## N24Si17Ti [#6]
r²SCAN results
total magnetic moment per atom: 0.0 Bohr magnetons per atom

## Pd5HgP [P4/mmm]
GGA-PBEsol results
total magnetic moment per atom: 0.0 Bohr magnetons per atom

## buetschliite (C2CaK2O6)
HSE results
total magnetic moment per atom: 0.0 Bohr magnetons per atom

## As2HNa5 [#160]
GGA-PBEsol results
total magnetic moment per atom: 0.0 Bohr magnetons per atom

## As2PdRb2Zr [#137]
r2SCAN+rVV10 results
total magnetic moment per atom: 0.0 Bohr magnetons per atom

## NiS6V3 [#2]
r²SCAN results
total magnetic moment per atom: 0.3 Bohr magnetons per atom

## Lu2OsW3 [#166]
r²SCAN results
total magnetic moment per atom: 0.0 Bohr magnetons per atom

## RhTe3Zr3 [#176]
r2SCAN+rVV10 results
remark: the magnetic order is undecided
total magnetic moment per atom: 0.2 Bohr magnetons per atom

## GeMnRh [#62]
r²SCAN results
total magnetic moment per atom: 1.3 Bohr magnetons per atom

## Li2BeF4 [I-42m]
r2SCAN+rVV10 results
total magnetic moment per atom: 0.0 Bohr magnetons per atom

## CNaO2Zr2 [#164]
r²SCAN results
total magnetic moment per atom: 0.0 Bohr magnetons per atom

## Al2VO4(PO4) [Amm2]
r²SCAN results
total magnetic moment per atom: 0.0 Bohr magnetons per atom

## δ-hafnium nitride
r²SCAN results
total magnetic moment per atom: 0.0 Bohr magnetons per atom

## AuNa2Sb [#63]
HSE results
total magnetic moment per atom: 0.0 Bohr magnetons per atom

## Cl6Te [#148]
r2SCAN+D4 results
total magnetic moment per atom: 0.0 Bohr magnetons per atom

## BiPoTh [#139]
r2SCAN+rVV10 results
total magnetic moment per atom: 0.0 Bohr magnetons per atom

## K4O3 [#12]
r2SCAN+rVV10 results
total magnetic moment per atom: 0.0 Bohr magnetons per atom

## S4SiZn2 [#82]
HSE results
total magnetic moment per atom: 0.0 Bohr magnetons per atom

## AuBa2Li7 [#38]
GGA-PBEsol results
total magnetic moment per atom: 0.0 Bohr magnetons per atom

## Na2PdAg3 [R-3m]
GGA-PBE results
total magnetic moment per atom: 0.0 Bohr magnetons per atom

## cobalt monogermanide [#189]
GGA-PBE results
total magnetic moment per atom: 0.0 Bohr magnetons per atom

## AgHgI6Sc [#149]
r2SCAN+rVV10 results
total magnetic moment per atom: 0.0 Bohr magnetons per atom

## CClNPbS [#62]
r²SCAN results
total magnetic moment per atom: 0.0 Bohr magnetons per atom

## SbTeCl [Pnma]
r2SCAN+rVV10 results
total magnetic moment per atom: 0.0 Bohr magnetons per atom